Calculated properties

antipolar orthorhombic (Pbca) Hf0.5Zr0.5O2 with Y on 12.5% of the cation sites and compensating vacancies on 3.12% of the O sites, clamped to the polar phase's (001) plane at +2% biaxial strain, in its own lowest orientation, one quasi-random Hf14Zr14Y4O62 cell by r²SCAN (remark: not checked against measurements) → pseudocubic lattice parameter, shortest axis 5.013 Å, pseudocubic lattice parameter bpc, with apc ≤ bpc ≤ cpc 5.192 Å, longest edge of the pseudocubic cell 5.378 Å
antipolar orthorhombic (Pbca) ZrO2 with Al on 12.5% of the cation sites and compensating vacancies on 3.12% of the O sites, with the dopants filling adjacent cation planes in turn, normal to the polar phase's a axis, relaxed lattice, Zr₂₈Al₄O₆₂ simulation cell by r²SCAN (remark: not checked against measurements) → pseudocubic lattice parameter, shortest axis 5.034 Å, pseudocubic lattice parameter bpc, with apc ≤ bpc ≤ cpc 5.078 Å, longest edge of the pseudocubic cell 5.194 Å
antipolar orthorhombic (Pbca) HfO2 with Ti on 12.5% of the cation sites, clamped to the polar phase's (111) plane at 0% biaxial strain, in its own lowest orientation, one quasi-random Hf28Ti4O64 cell by PBEsol (remark: not checked against measurements) → pseudocubic lattice parameter, shortest axis 4.958 Å, pseudocubic lattice parameter bpc, with apc ≤ bpc ≤ cpc 5.016 Å, longest edge of the pseudocubic cell 5.196 Å
polar Pca2₁ phase of Hf₀.₅Zr₀.₅O₂ with 6.25 cat.% Mg and compensating vacancies on 3.12% of O sites, +2% biaxial strain relative to the polar phase's (111) plane, lowest-energy orientation for this phase, one Hf₁₅Zr₁₅Mg₂O₆₂ SQS cell by r²SCAN (remark: not checked against measurements) → pseudocubic lattice parameter, shortest axis 5.101 Å, pseudocubic lattice parameter bpc, with apc ≤ bpc ≤ cpc 5.138 Å, longest edge of the pseudocubic cell 5.240 Å
calcium-doped Hf₀.₅Zr₀.₅O₂, antipolar orthorhombic phase (Pbca), 6.25% of cation sites doped, 3.12% of oxygen sites vacant as compensation, 0% biaxial strain relative to the polar phase's (001) plane, lowest-energy orientation for this phase, one Hf₁₅Zr₁₅Ca₂O₆₂ SQS cell by r2SCAN+rVV10 (remark: not checked against measurements) → pseudocubic lattice parameter, shortest axis 5.045 Å, pseudocubic lattice parameter bpc, with apc ≤ bpc ≤ cpc 5.093 Å, longest edge of the pseudocubic cell 5.257 Å
orthorhombic antipolar polymorph of Hf₀.₅Zr₀.₅O₂ with Pbca symmetry, -1% biaxial strain relative to the polar phase's (101) plane, lowest-energy orientation for this phase, one Hf₁₆Zr₁₆O₆₄ SQS cell by r²SCAN (remark: not checked against measurements) → pseudocubic lattice parameter, shortest axis 5.000 Å, pseudocubic lattice parameter bpc, with apc ≤ bpc ≤ cpc 5.072 Å, longest edge of the pseudocubic cell 5.244 Å
Sr/Nb-codoped Hf₀.₅Zr₀.₅O₂ in the antipolar Pbca phase, 6.25 cation% Sr and 12.5 cation% Nb, zero stress, one Hf₁₃Zr₁₃Nb₄Sr₂O₆₄ special quasirandom structure (SQS) by r2SCAN+rVV10 (remark: not checked against measurements) → pseudocubic lattice parameter, shortest axis 5.025 Å, pseudocubic lattice parameter bpc, with apc ≤ bpc ≤ cpc 5.084 Å, longest edge of the pseudocubic cell 5.256 Å
non-polar orthorhombic (Pbcn) HfO2 with Sc on 6.25% of the cation sites and H on 3.12% of the anion sites, stress-free, one quasi-random Hf30Sc2O62H2 cell by r²SCAN (remark: not checked against measurements) → pseudocubic lattice parameter, shortest axis 4.907 Å, pseudocubic lattice parameter bpc, with apc ≤ bpc ≤ cpc 5.220 Å, longest edge of the pseudocubic cell 5.728 Å
monoclinic (P21/c) HfO2 with Y on 6.25% of the cation sites and W on 3.12% of the cation sites, stress-free, one quasi-random Hf29Y2WO64 cell by r²SCAN (remark: not checked against measurements) → pseudocubic lattice parameter, shortest axis 5.128 Å, pseudocubic lattice parameter bpc, with apc ≤ bpc ≤ cpc 5.193 Å, longest edge of the pseudocubic cell 5.309 Å
monoclinic (P21/c) ZrO2 with Al on 3.12% of the cation sites and H on 1.56% of the anion sites, stress-free, one quasi-random Zr31AlO63H cell by HSE06 (remark: not checked against measurements) → pseudocubic lattice parameter, shortest axis 5.145 Å, pseudocubic lattice parameter bpc, with apc ≤ bpc ≤ cpc 5.180 Å, longest edge of the pseudocubic cell 5.330 Å
P21/c-phase Hf₀.₅Zr₀.₅O₂ with an uncompensated oxygen-vacancy concentration of 3.12% of oxygen sites, -2% biaxial strain relative to the polar phase's (001) plane, lowest-energy orientation for this phase, one Hf₁₆Zr₁₆O₆₂ SQS cell by PBEsol (remark: not checked against measurements) → pseudocubic lattice parameter, shortest axis 4.935 Å, pseudocubic lattice parameter bpc, with apc ≤ bpc ≤ cpc 5.134 Å, longest edge of the pseudocubic cell 5.335 Å
antipolar orthorhombic (Pbca) Hf0.25Zr0.75O2 with Al on 12.5% of the cation sites and compensating vacancies on 3.12% of the O sites, stress-free, one quasi-random Zr21Hf7Al4O62 cell by r²SCAN (remark: not checked against measurements) → pseudocubic lattice parameter, shortest axis 5.018 Å, pseudocubic lattice parameter bpc, with apc ≤ bpc ≤ cpc 5.060 Å, longest edge of the pseudocubic cell 5.182 Å
Ga-doped monoclinic Hf₀.₂₅Zr₀.₇₅O₂ (P21/c) with Ga on 6.25% of cation sites and charge-compensating vacancies on 1.56% of O sites, zero stress, one Zr₂₃Hf₇Ga₂O₆₃ special quasirandom structure (SQS) by LDA (remark: not checked against measurements) → pseudocubic lattice parameter, shortest axis 5.077 Å, pseudocubic lattice parameter bpc, with apc ≤ bpc ≤ cpc 5.139 Å, longest edge of the pseudocubic cell 5.242 Å
orthorhombic HfO₂ (Pbcn, nonpolar) doped with 3.12 cation% La and 1.56 anion% H, zero stress, one Hf₃₁LaO₆₃H special quasirandom structure (SQS) by LDA (remark: not checked against measurements) → pseudocubic lattice parameter, shortest axis 4.917 Å, pseudocubic lattice parameter bpc, with apc ≤ bpc ≤ cpc 5.146 Å, longest edge of the pseudocubic cell 5.614 Å
non-polar orthorhombic (Pbcn) Hf0.5Zr0.5O2 with Ti on 12.5% of the cation sites, clamped to the polar phase's (111) plane at +2% biaxial strain, in its own lowest orientation, one quasi-random Hf14Zr14Ti4O64 cell by r²SCAN (remark: not checked against measurements) → pseudocubic lattice parameter, shortest axis 4.988 Å, pseudocubic lattice parameter bpc, with apc ≤ bpc ≤ cpc 5.168 Å, longest edge of the pseudocubic cell 5.542 Å
Nd-doped monoclinic ZrO₂ (P21/c) with Nd on 6.25% of cation sites and charge-compensating vacancies on 1.56% of O sites, 0% biaxial strain relative to the polar phase's (001) plane, lowest-energy orientation for this phase, one Zr₃₀Nd₂O₆₃ SQS cell by PBEsol (remark: not checked against measurements) → pseudocubic lattice parameter, shortest axis 5.073 Å, pseudocubic lattice parameter bpc, with apc ≤ bpc ≤ cpc 5.279 Å, longest edge of the pseudocubic cell 5.304 Å